Calculated properties

monoclinic GeAsS$_{3}$ [C2/m, no. 12] by hybrid DFT (HSE06) → onset energy of strong light absorption (abs. coeff. 10/μm) 2.754 eV, optical reflectivity at a wavelength of 589 nm 29.31 %, refractive index at 589 nm 3.361, refractive index at 193 nm 1.842, optical extinction coefficient at a wavelength of 193 nm 2.053 [experimental value: GeAsS3 (amorphous): refractive index = 2.28 (at 632.8 nm, after light exposure, film under 100 nm thick, ellipsometry)]
monoclinic Cu$_{2}$CdSiTe$_{4}$ [C2, no. 5] by DFT (PBEsol) → onset energy of strong light absorption (abs. coeff. 10/μm) 1.179 eV, optical reflectivity at a wavelength of 589 nm 37.21 %, refractive index at 589 nm 3.846, optical extinction coefficient at a wavelength of 589 nm 1.007, refractive index at 193 nm 1.451, optical extinction coefficient at a wavelength of 193 nm 2.257
orthorhombic indium selenide chloride [Pmmn, no. 59], fixed ScSeCl cell by r2SCAN+D3(BJ) → onset energy of strong light absorption (abs. coeff. 10/μm) 2.964 eV, optical reflectivity at a wavelength of 589 nm 21.59 %, refractive index at 589 nm 2.734, optical extinction coefficient at a wavelength of 589 nm 0.055, refractive index at 193 nm 2.347, optical extinction coefficient at a wavelength of 193 nm 1.538
orthorhombic BaCaAl$_{4}$Se$_{4}$Te$_{4}$ [C222, no. 21] by DFT (PBEsol) → onset energy of strong light absorption (abs. coeff. 10/μm) 2.840 eV, optical reflectivity at a wavelength of 589 nm 26.39 %, refractive index at 589 nm 3.113, optical extinction coefficient at a wavelength of 589 nm 0.000, refractive index at 193 nm 1.492, optical extinction coefficient at a wavelength of 193 nm 2.179
tetragonal Li$_{2}$InGaS$_{4}$ [I-42m, no. 121] by PBE0 → onset energy of strong light absorption (abs. coeff. 10/μm) 4.859 eV, optical reflectivity at a wavelength of 589 nm 13.34 %, refractive index at 589 nm 2.151, optical extinction coefficient at a wavelength of 589 nm 0.000, refractive index at 193 nm 2.778, optical extinction coefficient at a wavelength of 193 nm 1.100
orthorhombic NaK$_{3}$ZrSe$_{2}$S$_{2}$ [Cmm2, no. 35] by DFT (r2SCAN) → onset energy of strong light absorption (abs. coeff. 10/μm) 3.658 eV, optical reflectivity at a wavelength of 589 nm 7.609 %, refractive index at 589 nm 1.762, optical extinction coefficient at a wavelength of 589 nm 0.000, refractive index at 193 nm 1.192, optical extinction coefficient at a wavelength of 193 nm 1.008
epsilon-bismuth oxide [Pccn, no. 56], under uniaxial strain of +1% in the [100] direction by DFT (r2SCAN) → onset energy of strong light absorption (abs. coeff. 10/μm) 3.559 eV, optical reflectivity at a wavelength of 589 nm 17.50 %, refractive index at 589 nm 2.438, optical extinction coefficient at a wavelength of 589 nm 0.000, refractive index at 193 nm 2.141, optical extinction coefficient at a wavelength of 193 nm 1.497 [experimental value: unstrained Bi2O3 (α (bismite), P21/c): refractive index = 2.42 (at 589 nm)]
monoclinic Cs$_{4}$NaLiB$_{2}$P$_{4}$ [Cm, no. 8] by v2-sregTM → onset energy of strong light absorption (abs. coeff. 10/μm) 2.228 eV, optical reflectivity at a wavelength of 589 nm 27.39 %, refractive index at 589 nm 3.188, optical extinction coefficient at a wavelength of 589 nm 0.159, refractive index at 193 nm 1.697, optical extinction coefficient at a wavelength of 193 nm 1.159
cubic Sr$_{2}$TiPtO$_{6}$ [Fm-3m, no. 225] by EV93 → onset energy of strong light absorption (abs. coeff. 10/μm) 2.578 eV, optical reflectivity at a wavelength of 589 nm 24.94 %, refractive index at 589 nm 2.991, optical extinction coefficient at a wavelength of 589 nm 0.098, refractive index at 193 nm 1.550, optical extinction coefficient at a wavelength of 193 nm 1.150
triclinic MgAg$_{2}$GeSe$_{4}$ [P1, no. 1] by r2SCAN+rVV10 → onset energy of strong light absorption (abs. coeff. 10/μm) 1.677 eV, optical reflectivity at a wavelength of 589 nm 23.89 %, refractive index at 589 nm 2.704, optical extinction coefficient at a wavelength of 589 nm 0.702, refractive index at 193 nm 2.272, optical extinction coefficient at a wavelength of 193 nm 1.825
tetragonal LiYO$_{2}$ [P4/nmm, no. 129], fixed LiBiO$_{2}$ cell by MGGAC → onset energy of strong light absorption (abs. coeff. 10/μm) 5.701 eV, optical reflectivity at a wavelength of 589 nm 9.296 %, refractive index at 589 nm 1.877, optical extinction coefficient at a wavelength of 589 nm 0.000, refractive index at 193 nm 2.261, optical extinction coefficient at a wavelength of 193 nm 0.624
monoclinic Li$_{2}$CdSiS$_{2}$Se$_{2}$ [Pm, no. 6] by hybrid DFT (HSE06) → onset energy of strong light absorption (abs. coeff. 10/μm) 4.090 eV, optical reflectivity at a wavelength of 589 nm 15.46 %, refractive index at 589 nm 2.296, optical extinction coefficient at a wavelength of 589 nm 0.000, refractive index at 193 nm 2.362, optical extinction coefficient at a wavelength of 193 nm 1.312
tetragonal AgGa$_{2}$PSe$_{2}$ [I-4m2, no. 119] by TASK → onset energy of strong light absorption (abs. coeff. 10/μm) 2.930 eV, optical reflectivity at a wavelength of 589 nm 23.31 %, refractive index at 589 nm 2.860, optical extinction coefficient at a wavelength of 589 nm 0.132, refractive index at 193 nm 2.344, optical extinction coefficient at a wavelength of 193 nm 1.763
hexagonal bismuth trifluoride [P6$_{3}$/mmc, no. 194], external pressure of 7.5 GPa by hybrid DFT (HSE06) → onset energy of strong light absorption (abs. coeff. 10/μm) 7.018 eV, optical reflectivity at a wavelength of 589 nm 8.320 %, refractive index at 589 nm 1.811, optical extinction coefficient at a wavelength of 589 nm 0.000, refractive index at 193 nm 2.300, optical extinction coefficient at a wavelength of 193 nm 0.000 [experimental value: BiF3 (cubic, Fm-3m) at ambient pressure: refractive index = 1.74 (at 589 nm)]
rhombohedral CuSiBiS [R3m, no. 160] by PBE0 → onset energy of strong light absorption (abs. coeff. 10/μm) 2.515 eV, optical reflectivity at a wavelength of 589 nm 32.81 %, refractive index at 589 nm 3.660, optical extinction coefficient at a wavelength of 589 nm 0.271, refractive index at 193 nm 2.094, optical extinction coefficient at a wavelength of 193 nm 2.034
Cd3ZnS3Se [Amm2] by r2SCANh → onset energy of strong light absorption (abs. coeff. 10/μm) 3.381 eV, optical reflectivity at a wavelength of 589 nm 21.07 %, refractive index at 589 nm 2.696, optical extinction coefficient at a wavelength of 589 nm 0.065, refractive index at 193 nm 2.923, optical extinction coefficient at a wavelength of 193 nm 1.465
orthorhombic SrCa$_{2}$MoN$_{4}$ [Pmn2$_{1}$, no. 31] by DFT (PBEsol) → onset energy of strong light absorption (abs. coeff. 10/μm) 3.079 eV, optical extinction coefficient at a wavelength of 589 nm 0.000
Ca3CdO4 [Pmmm] by DFT (PBEsol) → onset energy of strong light absorption (abs. coeff. 10/μm) 3.761 eV, optical reflectivity at a wavelength of 589 nm 14.01 %, refractive index at 589 nm 2.197, optical extinction coefficient at a wavelength of 589 nm 0.000, refractive index at 193 nm 2.149, optical extinction coefficient at a wavelength of 193 nm 0.930
SrCa2Te3 [P-3m1] by MN15-L → onset energy of strong light absorption (abs. coeff. 10/μm) 2.893 eV, optical reflectivity at a wavelength of 589 nm 21.38 %, refractive index at 589 nm 2.720, optical extinction coefficient at a wavelength of 589 nm 0.000, refractive index at 193 nm 1.970, optical extinction coefficient at a wavelength of 193 nm 1.977
InNbP2O8 [C2/m], at 6 GPa by DFT (r2SCAN) → onset energy of strong light absorption (abs. coeff. 10/μm) 1.226 eV, refractive index at 193 nm 1.717, optical extinction coefficient at a wavelength of 193 nm 0.764
rhombohedral In$_{2}$Al$_{5}$P$_{6}$As [R3m, no. 160] by PBE0-1/3 → onset energy of strong light absorption (abs. coeff. 10/μm) 4.665 eV, optical reflectivity at a wavelength of 589 nm 20.73 %, refractive index at 589 nm 2.672, optical extinction coefficient at a wavelength of 589 nm 0.000, refractive index at 193 nm 3.784, optical extinction coefficient at a wavelength of 193 nm 3.146
SbF3 [Ama2] by r2SCAN+rVV10 (remark: doubtful: it relaxed to a cell whose proportions differ from the given one's by over 8%) → onset energy of strong light absorption (abs. coeff. 10/μm) 5.375 eV, optical reflectivity at a wavelength of 589 nm 7.888 %, refractive index at 589 nm 1.781, optical extinction coefficient at a wavelength of 589 nm 0.000, refractive index at 193 nm 1.468, optical extinction coefficient at a wavelength of 193 nm 1.173 [experimental value: refractive index = 1.574 (at 589 nm, least principal value)]
tetragonal MoSn$_{2}$O$_{6}$ [P4$_{2}$/mnm, no. 136] by HLE17 → onset energy of strong light absorption (abs. coeff. 10/μm) 2.975 eV, optical reflectivity at a wavelength of 589 nm 16.26 %, refractive index at 589 nm 2.351, optical extinction coefficient at a wavelength of 589 nm 0.024, refractive index at 193 nm 2.113, optical extinction coefficient at a wavelength of 193 nm 0.949
tetragonal ordered AlAs$_{0.75}$Sb$_{0.25}$ [I-42m, no. 121] by DD-PBE0 → onset energy of strong light absorption (abs. coeff. 10/μm) 2.951 eV, optical reflectivity at a wavelength of 589 nm 28.82 %, refractive index at 589 nm 3.318, optical extinction coefficient at a wavelength of 589 nm 0.041, refractive index at 193 nm 1.304, optical extinction coefficient at a wavelength of 193 nm 2.708
rhombohedral MgLa$_{2}$ZrO$_{6}$ [R-3, no. 148], (0001)-plane biaxial strain: +1% by M06-HF → onset energy of strong light absorption (abs. coeff. 10/μm) 13.35 eV, optical reflectivity at a wavelength of 589 nm 6.633 %, refractive index at 589 nm 1.694, optical extinction coefficient at a wavelength of 589 nm 0.000, refractive index at 193 nm 1.763, optical extinction coefficient at a wavelength of 193 nm 0.000
trigonal HfZrSi$_{2}$C$_{4}$ [P3m1, no. 156], (0001)-plane biaxial strain: +1.5% by DFT (r2SCAN) → onset energy of strong light absorption (abs. coeff. 10/μm) 1.339 eV, optical reflectivity at a wavelength of 589 nm 27.15 %, refractive index at 589 nm 2.836, optical extinction coefficient at a wavelength of 589 nm 0.926, refractive index at 193 nm 2.545, optical extinction coefficient at a wavelength of 193 nm 2.295
trigonal BaPb$_{2}$Te$_{3}$ [P-3m1, no. 164], +1% equibiaxial strain in (0001), other strain components zero by DD-r2SCANH → onset energy of strong light absorption (abs. coeff. 10/μm) 2.362 eV, optical reflectivity at a wavelength of 589 nm 38.98 %, refractive index at 589 nm 4.323, optical extinction coefficient at a wavelength of 589 nm 0.077, refractive index at 193 nm 0.925, optical extinction coefficient at a wavelength of 193 nm 1.188
orthorhombic Ag$_{2}$HgGeS$_{2}$Te$_{2}$ [Aem2, no. 39] by mBJ → onset energy of strong light absorption (abs. coeff. 10/μm) 1.816 eV, optical reflectivity at a wavelength of 589 nm 30.81 %, refractive index at 589 nm 3.091, optical extinction coefficient at a wavelength of 589 nm 1.064, refractive index at 193 nm 1.891, optical extinction coefficient at a wavelength of 193 nm 1.908
cubic LiBa$_{4}$Nb$_{3}$O$_{12}$ [Im-3m, no. 229] by hybrid DFT (HSE06) → onset energy of strong light absorption (abs. coeff. 10/μm) 4.472 eV, optical reflectivity at a wavelength of 589 nm 13.20 %, refractive index at 589 nm 2.141, optical extinction coefficient at a wavelength of 589 nm 0.000, refractive index at 193 nm 2.533, optical extinction coefficient at a wavelength of 193 nm 1.182
Rb2AgYF6 [Fm-3m], on the lattice of Rb2KYF6 by DFT (r2SCAN) → onset energy of strong light absorption (abs. coeff. 10/μm) 6.818 eV, optical reflectivity at a wavelength of 589 nm 3.767 %, refractive index at 589 nm 1.482, optical extinction coefficient at a wavelength of 589 nm 0.000, refractive index at 193 nm 1.694, optical extinction coefficient at a wavelength of 193 nm 0.097
trigonal KNiO$_{6}$I [P312, no. 149], under uniaxial strain of +2.4% in the [0001] direction by mTASK → onset energy of strong light absorption (abs. coeff. 10/μm) 2.365 eV, optical reflectivity at a wavelength of 589 nm 19.83 %, refractive index at 589 nm 2.604, optical extinction coefficient at a wavelength of 589 nm 0.069, refractive index at 193 nm 1.259, optical extinction coefficient at a wavelength of 193 nm 0.659
Sr2ZrO2S2 [I4/mmm] by DFT (r2SCAN) → onset energy of strong light absorption (abs. coeff. 10/μm) 3.458 eV, optical reflectivity at a wavelength of 589 nm 17.11 %, refractive index at 589 nm 2.411, optical extinction coefficient at a wavelength of 589 nm 0.000, refractive index at 193 nm 2.762, optical extinction coefficient at a wavelength of 193 nm 1.255